| Formula | Space group | Theory | Volume [Å³/atom] |
|---|---|---|---|
| BiMgNa | P4/nmm | r2SCAN+rVV10 | 28 |
| WKRb2F6 | Fm-3m | r2SCAN+U | 19 |
| IrLi6O6 | R-3 | r2SCAN | 9 |
| Tl3CdBr6 | P21/c | r2SCAN+rVV10 | 32 |
| AlNiV2 | P4/mmm | r2SCAN | 13 |
| ordered Rb2Mg0.5Cd0.5Pb | C2/m | r2SCAN | 44 |
| Ir3CrV | P-1 | r2SCAN | 14 |
| In4AuAg | P4/mmm | r2SCAN | 24 |
| GaAgSc | Imm2 | r2SCAN | 18 |
| CoRuP | P4/nmm | r2SCAN | 12 |
| PtRu2Ni | Pmma | r2SCAN | 13 |
| NiHfB3 | Cmcm | r2SCAN | 9 |